* gas-phase reaction HfCl3(OEt) → HfHCl3 + MeCHO: ωB97M(2)//PBE0-D3(BJ) (remark: not checked against measurements; the saddle lies below the separated products) activation enthalpy at 298 K (one step) 215.2 kJ/mol
* Pca2₁ HfO₂ with 6.25% Al on cation sites and compensating vacancies on 1.56% of O sites, dopants filling adjacent cation planes perpendicular to the b axis in turn, stress-free, Hf30Al2O63 cell: HSE06 (remark: not checked against measurements) mean optical permittivity 4.30
* the gas-phase reaction SiH3(NCO) → SiH2 + HNCO: transition-state theory on CCSD(T)//PBE0-D3(BJ) (remark: not checked against measurements) log10 of the high-pressure rate constant in s⁻¹ (200 °C) -23.8, log10 of the high-pressure rate constant in s⁻¹ (300 °C) -17.2, log10 of the high-pressure rate constant in s⁻¹ (400 °C) -12.6
* adsorbed CH₂C on N/Ti-terminated TiN(100): RPBE//rev-vdW-DF2 (remark: the same calculation in rev-vdW-DF2 missed its lab check) formation energy (against CH4(g) and H2(g)) 3.97 eV
* CaF2 (Fm-3m), fluorite-type structure, in tension along [110], other stresses relaxed: r2SCAN (remark: past the first instability in r2SCAN) transverse strain (along [001], at 12.5% tensile strain) -0.9 %, transverse strain (along [001], at 15% tensile strain) -0.8 %, transverse strain (along [001], at 17.5% tensile strain) -0.8 %, transverse strain (along [001], at 20% tensile strain) -0.7 %, transverse strain (along [001], at 22.5% tensile strain) -0.6 %, transverse strain (along [001], at 25% tensile strain) -0.4 %
* o-ScRuSi, (110) top surface, current along [001], single crystal with fully diffuse surfaces: r2SCAN + a Boltzmann size-effect model (remark: not checked against measurements; its bulk resistivity comes from a calculation that missed its lab check) thin-film resistivity at 295 K (5 nm thick) 80.5 μΩ cm, thin-film resistivity at 295 K (10 nm thick) 74.3 μΩ cm, thin-film resistivity at 295 K (20 nm thick) 71.4 μΩ cm
* gas-phase reaction Ir(EtCp)(chd) → Ir(chd) + EtCp, chd: 1,3-cyclohexadiene: CCSD(T)//PBE0-D3(BJ) (remark: not checked against measurements) reaction enthalpy at 298 K 528.0 kJ/mol
* a-HfO₂ slab with 6.7 surface OH per nm², reaction O-H* + HfCp(NMe2)3 → O-Hf(C5H5)(NMe2)2* + HNMe2 (HfCp(NMe2)3 = (cyclopentadienyl)tris(dimethylamido)hafnium) at a full inhibitor layer of acetylacetone (enol) (bound by Hacac + OH* → C5H7O2* + H2O; 3.3 per nm²), 1.19 nm² cell, gas at 10 Pa: transition-state theory on rev-vdW-DF2//r2SCAN+rVV10 (remark: not checked against measurements; a higher saddle may lie on the way; a surface atom is drawn up, over an unknown barrier; an unconfirmed saddle; one patch of a glass that a learned potential made; with estimated vibrations) log10 of the net rate per site in s⁻¹, ignoring competing reactions (150 °C) -26.5, log10 of the net rate per site in s⁻¹, ignoring competing reactions (250 °C) -22.8, log10 of the net rate per site in s⁻¹, ignoring competing reactions (350 °C) -20.3
* amorphous organosilica (SiCOH) with a quarter of its siloxane linkages replaced by Si-CH₂-Si (represented by Si₃₂C₁₆O₄₈H₃₂), one He atom, at one cell's bottleneck, in a ring of 8 Si, 2 C and 6 O atoms, centred 2.17 Å from the nearest atom of the undisturbed glass, closest contact He to H 2.20 Å: r2SCAN on r2SCAN+rVV10 geometries (remark: not checked against measurements; the glass is a bond-switching model) barrier to permeation (highest point of the easiest path through the glass, relative to the free gas) 0.24 eV, barrier to diffusion (highest point of the easiest path through the glass, relative to the lowest site) 0.25 eV
* MoF₆ adsorbate on a free graphene layer, coverage 0.77 per nm², intact: r2SCAN+rVV10 net Bader charge on the adsorbate -0.39 e, work function change on adsorption 1.70 eV, magnitude of the adsorbate's Hirshfeld spin moment 0.37 μB
* amorphous InGaZnO₄ quenched at 3 K/ps, O atom (bonded to 1 In, 1 Ga and 1 Zn; 2.17 Å from the defect) at interstitial H (charge -1; as a hydroxyl; nearest metals Zn at 2.5 Å, Zn at 2.6 Å, Ga at 2.7 Å, Zn at 2.8 Å and Ga at 3.2 Å): LAK on r2SCAN geometries (remark: such values missed their lab check; a learned potential made the glass; metals trap two of the electrons, and in HSE06 such forms are almost never as stable as charge +1; includes a lasting rearrangement of the glass) quadrupole coupling C_Q of ¹⁷O 3.52 MHz
* SiO₂ on (001) silicon (model 2), O atom (bonded to 2 Si at 1.61 to 1.65 Å with an angle of 137°; 2.3 Å from the defect's centre; 0.3 Å into the amorphous SiO2 from the interface) at an O vacancy with added H (charge -1; 1.1 Å into the Si from the interface) in a stack: HSE06 ΔSCF (remark: atoms' shifts narrowly missed their lab check; one small model of the interface; the passivant doesn't stay bonded at the defect) core-level O 1s binding-energy shift (relative to the same atom without the defect) -0.42 eV
* amorphous In-Ga-O with In:Ga = 1:5, O atom (bonded to 2 In and 2 Ga; 3.72 Å from the defect) at interstitial H (charge -1; as a hydroxyl; nearest metals Ga at 2.3 Å, Ga at 2.4 Å, In at 2.6 Å, Ga at 2.8 Å and Ga at 3.0 Å): r2SCAN (remark: not checked against measurements; a learned potential made the glass; metals trap two of the electrons, and in HSE06 such forms are almost never as stable as charge +1; without the cell's charged background, about 0.2 eV higher per unit of positive charge; with the core hole its sign may differ) initial-state O 1s binding-energy shift (relative to its element's mean in the defect-free film) -0.15 eV, initial-state O 1s binding-energy shift (relative to the same atom without the defect) -0.04 eV
* gaseous Ru(CO)(N2), name: carbonyl(dinitrogen)ruthenium: ωB97M-V//ωB97X-D3(BJ) (remark: not checked against measurements; unsure, as CCSD(T) disagrees) vertical electron affinity 0.97 eV, adiabatic electron affinity 1.06 eV, anion vertical detachment energy 1.16 eV
* intrinsic stacking fault on (111) in a random diamond-cubic Si0.667Ge0.333 alloy, without segregation: PBEsol on r2SCAN geometries (remark: the same calculation in r2SCAN missed its lab check) fault energy 41.9 mJ/m²
* polycrystalline bcc W interconnect line with a 1 nm nonconducting liner, trench twice as deep as wide, 295 K, diffuse walls, grains as long as the conductor is wide: r2SCAN + a Boltzmann-Landauer line model (remark: not checked against measurements; some of the line model's inputs missed their lab checks) resistance per length (8 nm wide trench) 4480 Ω/μm, resistance per length (10 nm wide trench) 2080 Ω/μm, resistance per length (15 nm wide trench) 569 Ω/μm, resistance per length (20 nm wide trench) 240 Ω/μm, resistance per length (50 nm wide trench) 19.7 Ω/μm, resistance per length (12 nm wide trench) 1150 Ω/μm
* hexagonal cadmium sulphide, cadmium-site aluminum: HSE06 + a hydrogenic model with r2SCAN's band mass (remark: this method missed its lab check) transition level above valence band (+1/0) 2.20 eV, transition level below conduction band (+1/0) 0.03 eV; vs experimental value: CdS (P63mc): defect level below the conduction band = 0.03 eV (for Al, donor, on Cd site), defect level below the conduction band = 0.03 eV (for Al, donor, Cd site)
* amorphous In-Ga-Zn-O (In:Ga:Zn = 3:1:2), O atom (bonded to 3 In and 1 Ga at 2.11 to 2.32 Å), defect-free, quenched sample 4: r2SCAN with semicore states (remark: such values missed their lab check; a learned potential made the glass) quadrupole coupling C_Q of ¹⁷O 2.13 MHz
* interstitial Al solute atom in hydrogenated amorphous silicon carbonitride SiCN:H (39% H), charge +1, Fermi level at mid-gap, mean over cells' lowest sites: HSE06 on r2SCAN geometries (remark: not checked against measurements; the glass is a bond-switching model; the glass settled further in some cells) solution energy (against a free Al atom) -3.17 eV
* polar Pca2₁ phase of ZrO₂ with 18.8 cat.% Ce, stress-free, one quasi-random Zr26Ce6O64 cell: r2SCAN (remark: not checked against measurements) mean optical permittivity 5.40
* Cl on O's site in amorphous In-Ga-Zn oxide (In:Ga:Zn = 4:2:3), at an O site originally bonded to In at 2.07 Å, In at 2.10 Å, In at 2.17 Å, Fermi level at the conduction band minimum, against ½Cl2 and ½O2: DD-PBE0 (remark: a learned potential made the glass; not checked against measurements; one site in one model; the ion has left its site, so it's more like an interstitial near a neutral vacancy) formation energy (charge -1) 2.24 eV
* hexagonal silicon carbide (SiC) (P6₃mc, hexagonal), 4H polytype, in shear on (11-22) along [11-2-3], other stresses relaxed: RPBE true shear stress (at 33.2% shear strain) 9.08 GPa, true shear stress (at 35% shear strain) 9.25 GPa
* MIM capacitor with TiN(001) electrodes, amorphous HfO₂ and amorphous SiO₂ dielectrics and 1.7 added O per nm², O atom (bonded to 1 Ti at 2.06 Å, 2 Hf at 2.14 to 2.21 Å and 1 La at 2.48 Å; bonded to the added La; 2.1 Å into the amorphous HfO2 from the electrode's outer plane) at La on Hf's site (2.9 Å into the amorphous HfO2 from the electrode's outer plane) in a stack: PBEsol ΔSCF on r2SCAN geometries (remark: atoms' shifts narrowly missed their lab check; one small model of the interface; includes a wider rearrangement of the stack; the oxide's binding energies are probably too high) core-level O 1s binding energy (from the Fermi level, calibrated to one measured line) 530.75 eV
* amorphous In-Ga-O with In:Ga = 1:2, O atom (bonded to 2 In and 2 Ga; 2.32 Å from the defect) at an O vacancy (charge 0; the missing O was bonded to 1 In and 2 Ga; nearest metals Ga at 1.4 Å, Ga at 2.0 Å, In at 2.1 Å, Ga at 3.4 Å and Ga at 3.4 Å): r2SCAN (remark: such values missed their lab check; a learned potential made the glass) quadrupole coupling C_Q of ¹⁷O -4.30 MHz, field-gradient asymmetry η 0.45
* wurtzite GaN with 16.7% Y on the cation sublattice, (0001) film at -2% biaxial strain, one quasi-random Ga40Y8N48 cell, lowest unconstrained path found for polarization reversal in 48 formula units: r2SCAN (remark: not checked against measurements) switching barrier 90.7 meV per formula unit
* amorphous In-Ga-Zn-O (In:Ga:Zn = 1:2:1), Zn atom (bonded to 4 O; to 5 O without the defect; 3.16 Å from the defect) at an O vacancy holding one H (charge +1; as H on metal; the missing O was bonded to 1 In and 2 Ga; nearest metals Ga at 1.9 Å, In at 2.0 Å, Ga at 2.9 Å, In at 3.1 Å and Zn at 3.3 Å): r2SCAN (remark: such values missed their lab check; a learned potential made the glass; includes a lasting rearrangement of the glass) quadrupole coupling C_Q of ⁶⁷Zn 35.0 MHz, field-gradient asymmetry η 0.83
* amorphous In-Ga-Zn-O (In:Ga:Zn = 2:1:1), O atom (neighbours In at 2.05 Å (which has 5 O), In at 2.06 Å (5 O), In at 2.17 Å (6 O); 2.97 Å from the defect) at an O vacancy (charge +1; the missing O was bonded to 3 In and 1 Ga; nearest metals In at 1.9 Å, Ga at 2.2 Å, In at 2.7 Å, In at 3.4 Å and In at 3.6 Å): HSE06 on r2SCAN geometries (remark: a learned potential made the glass; this form is never the stable one in HSE06) net s spin on the atom (in its PAW sphere) 0.008 electrons, net p spin on the atom (in its PAW sphere) 0.059 electrons
* F⁻-induced rupture of the Si–Si bond in the model silicon cluster Si(SiH₃)(OH)₂-SiH₃ in water with NH₄⁺ present, 3 further explicit waters, etchant at 1 mol/L, its parts already together, associative path: PBE0-D3(BJ)/SMD//B3LYP-D4 (remark: this method missed its lab check; the change with temperature is unreliable) log10 of the Eyring rate per bond in s⁻¹ (80 °C, 1 mol/L of preassociated etchant) 4.4
* orthorhombic antipolar ZrO₂ (space group No. 61, Pbca) containing yttrium on 6.25% and tantalum on 6.25% of its cation sites, clamped to the polar phase's (001) plane at -2% biaxial strain, in its own lowest orientation, one quasi-random Zr28Y2Ta2O64 cell: LDA (remark: not checked against measurements) shortest edge of the pseudocubic cell 4.923 Å, middle edge of the pseudocubic cell 5.112 Å, longest edge of the pseudocubic cell 5.218 Å
* gas-phase reaction BiCl₃⁻ → BiCl₂⁻ + Cl: ωB97M-V//ωB97X-D3(BJ) (remark: not checked against measurements) dissociation energy at 0 K 3.01 eV
* gaseous SnCl4(NH3)⁺, doublet, cation of: amminetetrachlorotin: ωB97X-D3(BJ) Hirshfeld charge on the Sn atom 0.60 e, least positive Hirshfeld charge on one Cl atom -0.07 e, most positive Hirshfeld charge on one Cl atom 0.11 e, Hirshfeld charge on the ammine ligand 0.41 e, Hirshfeld spin population on the Sn atom 0.01, lowest Hirshfeld spin population on one Cl atom 0.00
* gas-phase dissociative ionization e⁻ + HiPr-fmd → (CH3)2CHNHCHNC(CH3)2⁺ + H + 2 e⁻, parent molecule: N,N'-diisopropylformamidine: ωB97M-V//ωB97X-D3(BJ) thermochemical threshold energy at 0 K 8.80 eV